Calculated properties

Within LDA, NiPd4Pt5 (#123) (in the Pt5NiCu4 lattice) is found to have a magnetic moment of 0.00 μB/atom.
TiAlO3 (Pnma) (+4.5% biaxial strain in the (001) plane, other dimensions held) was studied in r²SCAN, where its onset of strong absorption (10 per μm) equals 0.887 eV, its reflectance at 589 nm equals 12.10 %, its refractive index at 589 nm equals 2.060, its extinction coefficient at 589 nm equals 0.102, its refractive index at 193 nm equals 2.701 and its extinction coefficient at 193 nm equals 1.172.